1. the gas-phase dissociative ionization e⁻ + InH(OH)2 → InH(OH)⁺ + OH + 2 e⁻: CCSD(T)//ωB97X-D3(BJ) (remark: not checked against measurements) minimum energy thermochemically required for the reaction at 0 K 10.93 eV
2. the gas-phase dissociative electron attachment e⁻ + GaMe3(NCMe) → GaMe2(NCMe)⁻ (as loosely held pieces) + CH3, NCMe: acetonitrile: ωB97M-V//ωB97X-D3(BJ) (remark: not checked against measurements) minimum energy thermochemically required for the reaction at 0 K 2.24 eV